Computed values

Ca6 Mo5 O24 V1 (P1̄, #2) / r2SCAN+U (remark: the magnetic order is undecided) / maximum local magnetic moment: 0.40 μ_B
Ag3 As2 O7 (Pnma, #62) / DFT (r2SCAN) / V/N: 14.4 Å^3/atom
Ba1 O7 Pr2 Sc2 (P4₂/mnm, #136), against: Si / G0W0@r2SCAN (remark: 4f levels left out) / computed G0W0 band gap: 5.95 eV
As24 Ga16 Sn3 Zn5 (P2, #3) / DFT (r2SCAN) / shear modulus of elasticity: 37 GPa / modulus of elasticity: 94 GPa
Ba3 F2 O8 Sr2 (C2/m, #12) / hybrid DFT (HSE06) / computed energy band gap: 4.09 eV
Ca12 Ge1 Hf5 O24 (P2/m, #10) / DFT (r2SCAN) / V/N: 12.9 Å^3/atom
B2 Eu3 O6 (C2/c, #15) / DFT (r2SCAN) / maximum local magnetic moment: 6.74 μ_B / μ_0M: 1.65 T / E(lowest non-FM order) − E(FM): 5 meV per magnetic atom
cesium nitrate (CsNO₃) (Pmmn, #59), (101) slab / r2SCAN+rVV10 / surface energy per unit area: 0.26 J m-2
Fe1 O5 Sc1 Sr2 (001) surface (P2₁/c, #14), on: anion / r2SCAN+U / H adsorption energy at an anion site: -0.72 eV
Gd2 Ir1 Te1 (Cmcm, #63) / r2SCAN+rVV10 (remark: the magnetic order is undecided) / magnetization M: 3.66 μ_B/atom
Ra2CdO3 (Pnma) / hybrid DFT (HSE06) / computed energy band gap: 2.96 eV
ilmenite-type cadmium titanate / DFT (PBEsol) / magnetization M: 0.00 μ_B/atom